According to a mean-field microkinetic model on rev-vdW-DF2 (worse than guessing on published processes), Mo thermal ALD process MoI4/NH3/H2 on Mo(110) (doses: 10 Pa for 2 s then 100 Pa for 10 s then 100 Pa for 10 s, with 5 s purges) (remark: this model missed its lab check; by-products leave only because the model's crowding weakens their binding; unlimited, CVD-like growth from an endless supply of gas, with solid MoN favoured) has a net GPC (Mo, 300 °C) of 2.1 atoms/nm².